Computed values

Q: What does harmonic transition-state theory on rev-vdW-DF2 give for the reaction Al(C₂H₅)F* → Al(C₂H₅)* + F* on Al-terminated D023-ZrAl₃(110) (remark: this method missed its lab check on barriers)?
A: The log10 k_fwd (s⁻¹) at 200 °C is 8.5, the log10 k_fwd (s⁻¹) at 300 °C is 9.4, the log10 k_fwd (s⁻¹) at 400 °C is 9.9 and the log10 k_b (s⁻¹ per site, unit coverages) at 300 °C is 10.5.